Computed values

According to PBEsol, rhombohedral GaCdAsS (R3m, rhombohedral) has an electron effective mass of 0.04 m_e.
At the r2SCAN level, MgGa2SnN4 (I-42m) shows an electron effective mass of 0.16 m_e.
According to r2SCAN+D3(BJ), MgPbAsP (I212121) has an electron effective mass of 0.06 m_e.
At the HISS level, rhombohedral ordered ZnSe0.25Te0.75 (R3m, rhombohedral) shows an electron effective mass of 0.16 m_e.
According to PBEsol, LiAlSn2O6 (R3) has an electron effective mass of 0.32 m_e.
According to rMGGAC, tetragonal Rb2SeCl4IBr (I4mm, tetragonal) has an electron effective mass of 0.52 m_e.
At the LDA level, tetragonal Zn2GeSiAs4 (I-4, tetragonal) (remark: doubtful) shows an electron effective mass of 0.16 m_e.
According to r2SCAN, orthorhombic Mg3Ba2O5 (Immm, orthorhombic) has an electron effective mass of 0.52 m_e.
At the rMS-RPBEl level, MgCd2HgSe4 (Pmm2) shows an electron effective mass of 0.09 m_e.
According to WC, Cu2InAlSSe3 (P1) has an electron effective mass of 0.07 m_e.
At the BLYP+D3 level, Mg2CdZnS4 (Cm) shows an electron effective mass of 0.21 m_e.
At the optB88-vdW level, trigonal Ag2TeI6 (P-31m, trigonal) (remark: doubtful) shows an electron effective mass of 0.46 m_e.
At the PBEsol level, hexagonal CuCNO (P63mc, hexagonal) shows an electron effective mass of 0.63 m_e.
At the GLLB-SC level, tetragonal HgCdBe2Te4 (I-4, tetragonal) (remark: doubtful) shows an electron effective mass of 0.19 m_e.
According to HLE17, Cs2SrMg2S4 (C2/m) has an electron effective mass of 0.38 m_e.
According to optB88-vdW, tetragonal ZnCd3Mg2Te6 (P-4m2, tetragonal) has an electron effective mass of 0.10 m_e.